Simulation summary

WC gives Ga2Ni2HfSr [Imm2, no. 44] (0.5 GPa) a density of electronic states g(E) within roughly 0.2 eV on either side of the Fermi level of 0.687 states/eV per atom.
PW91 gives NiPdMnFe [Pmmm, no. 47] a density of electronic states g(E) within roughly 0.2 eV on either side of the Fermi level of 0.961 states/eV per atom, an average v_F of 3.257 10⁵ m/s, a spin polarization around the Fermi energy of -63.07 % and a maximum atom-resolved spin moment of 3.546 μ_B.
SCAN gives Ag3Sb [Pmm2, no. 25] a density of electronic states g(E) within roughly 0.2 eV on either side of the Fermi level of 0.268 states/eV per atom.
PBEsol predicts that ZrTi3Si4 [Pm] has a density of electronic states g(E) within roughly 0.2 eV on either side of the Fermi level of 0.301 states/eV per atom.
revPBE gives Au2AlSn [P-6m2] (-0.75% uniaxial strain along [0001]) a density of electronic states g(E) within roughly 0.2 eV on either side of the Fermi level of 0.298 states/eV per atom, an average v_F of 10.50 10⁵ m/s, a strain energy of 0.136 meV atom⁻¹ and a tension-positive uniaxial stress of -0.558 GPa.
LDA gives GeSnC [P3m1, no. 156] a density of electronic states g(E) within roughly 0.2 eV on either side of the Fermi level of 0.337 states/eV per atom.
LDA predicts that CoFe2Mn [C2/m, no. 12] has a density of electronic states g(E) within roughly 0.2 eV on either side of the Fermi level of 1.006 states/eV per atom, a spin polarization around the Fermi energy of 38.87 % and a maximum atom-resolved spin moment of 2.576 μ_B.
SCAN predicts that Al4Cu2Ni3Pt [P3m1, no. 156] (ε_biax = +1% in the (10-10) plane, all other strains zero) has a density of electronic states g(E) within roughly 0.2 eV on either side of the Fermi level of 0.505 states/eV per atom.
PBEsol predicts that L12-ordered CuAu3 (remark: doubtful) has a density of electronic states g(E) within roughly 0.2 eV on either side of the Fermi level of 0.319 states/eV per atom.
r2SCAN predicts that WC-type NbN [P-6m2, no. 187] (5 GPa) has a density of electronic states g(E) within roughly 0.2 eV on either side of the Fermi level of 0.086 states/eV per atom.
PBEsol predicts that Cu3Ir [I4/mmm, no. 139] has a density of electronic states g(E) within roughly 0.2 eV on either side of the Fermi level of 0.807 states/eV per atom, an average v_F of 2.354 10⁵ m/s, a free-carrier plasma energy averaged over all directions of 3.417 eV, a basal-plane Drude plasma energy ħω_p of 3.790 eV, an unscreened plasma frequency along c of 2.512 eV and a ρ × λ (directional average) of 12.52 10⁻¹⁶ Ω m².
WC gives Pb2OS [R-3m, no. 166] a density of electronic states g(E) within roughly 0.2 eV on either side of the Fermi level of 0.020 states/eV per atom, a modulus of rigidity (Hill average) of 34.45 GPa, a Hill-averaged Young's modulus of 90.59 GPa, a C11 of 120.5 GPa, a C12 of 60.89 GPa and a C13 of 63.59 GPa.
PBE predicts that a sheet of WS2 has a density of electronic states g(E) within roughly 0.2 eV on either side of the Fermi level of 0.420 states/eV per atom.
MS2 predicts that MoWGeSi3 [Amm2, no. 38] has a density of electronic states g(E) within roughly 0.2 eV on either side of the Fermi level of 0.087 states/eV per atom.
LDA gives Zn2La [P6/mmm, no. 191] a density of electronic states g(E) within roughly 0.2 eV on either side of the Fermi level of 0.750 states/eV per atom and an average v_F of 4.408 10⁵ m/s.
PBE gives InCuCo [P3m1, no. 156] (ε_biax = +1% in the (0001) plane) a density of electronic states g(E) within roughly 0.2 eV on either side of the Fermi level of 0.747 states/eV per atom.
WC gives WNbSe4 [Cmmm, no. 65] a density of electronic states g(E) within roughly 0.2 eV on either side of the Fermi level of 0.689 states/eV per atom.
LDA+SOC predicts that Ge7C [P3m1] has a density of electronic states g(E) within roughly 0.2 eV on either side of the Fermi level of 0.077 states/eV per atom.
RPBE predicts that Sn2SiGe3 [Imm2, no. 44] (ε_biax = -0.5% in the (001) plane) has a density of electronic states g(E) within roughly 0.2 eV on either side of the Fermi level of 0.041 states/eV per atom.
PBE+D3(BJ) gives AgF2 [P4_2/mnm, no. 136] a density of electronic states g(E) within roughly 0.2 eV on either side of the Fermi level of 0.610 states/eV per atom and a ΔE relative to P21/c of 18.11 meV atom⁻¹.
PBEsol gives a sheet of MoNbSe4 a density of electronic states g(E) within roughly 0.2 eV on either side of the Fermi level of 0.624 states/eV per atom.
PBEsol gives Pd4DyLi [F-43m, no. 216] (ε_biax = -2.25% in the (001) plane) a density of electronic states g(E) within roughly 0.2 eV on either side of the Fermi level of 3.214 states/eV per atom, a spin polarization around the Fermi energy of -81.79 %, a maximum atom-resolved spin moment of 4.665 μ_B, a strain energy of 8.481 meV atom⁻¹ and an average in-plane stress (tensile positive) of -3.928 GPa.
PBE predicts that SnRuBa2O6 [P4/mmm, no. 123] (-2% axial strain in the [100] direction) has a density of electronic states g(E) within roughly 0.2 eV on either side of the Fermi level of 0.298 states/eV per atom, a spin polarization around the Fermi energy of -65.63 %, a maximum atom-resolved spin moment of 1.491 μ_B, a strain energy of 3.974 meV atom⁻¹ and a tension-positive uniaxial stress of -4.543 GPa.
PBEsol gives PdTiGe [P-62m, no. 189] (using the TiCoGe cell parameters) a density of electronic states g(E) within roughly 0.2 eV on either side of the Fermi level of 0.562 states/eV per atom.
PBEsol gives Ni5Fe2Mn3 [P4/mmm, no. 123] (ε_biax = +1.5% in the (001) plane) a density of electronic states g(E) within roughly 0.2 eV on either side of the Fermi level of 0.883 states/eV per atom, a spin polarization around the Fermi energy of -56.67 % and a maximum atom-resolved spin moment of 3.532 μ_B.
r2SCAN gives NbMoN2 [P-6m2, no. 187] a density of electronic states g(E) within roughly 0.2 eV on either side of the Fermi level of 0.458 states/eV per atom and an average v_F of 4.003 10⁵ m/s.
SCAN gives Ta [Im-3m, no. 229] a density of electronic states g(E) within roughly 0.2 eV on either side of the Fermi level of 1.292 states/eV per atom and an average v_F of 6.287 10⁵ m/s.
optB86b-vdW gives LiPt [Pm-3m, no. 221] a density of electronic states g(E) within roughly 0.2 eV on either side of the Fermi level of 0.350 states/eV per atom and an average v_F of 10.01 10⁵ m/s.
LDA predicts that PdPtCoFe [Pmmm, no. 47] has a density of electronic states g(E) within roughly 0.2 eV on either side of the Fermi level of 0.816 states/eV per atom, an average v_F of 3.621 10⁵ m/s, a spin polarization around the Fermi energy of -51.20 % and a maximum atom-resolved spin moment of 2.974 μ_B.
PBE gives IrCo2Si6 [Immm] a density of electronic states g(E) within roughly 0.2 eV on either side of the Fermi level of 0.363 states/eV per atom.
LDA gives CrMo2Sc [P2/m, no. 10] a density of electronic states g(E) within roughly 0.2 eV on either side of the Fermi level of 1.042 states/eV per atom and an average v_F of 3.616 10⁵ m/s.
PBE gives PbPd2ZrCa [Cmmm, no. 65] (1 GPa) a density of electronic states g(E) within roughly 0.2 eV on either side of the Fermi level of 0.510 states/eV per atom.